First-principles data

compound, space group, theory, remark, energy of mixing from CuInSeS and CuInTeS in the P1 structure [meV/atom]
triclinic Cu2In2TeSeS2, P1, LDA, doubtful: it includes the strain energy of another functional's geometry, 5.298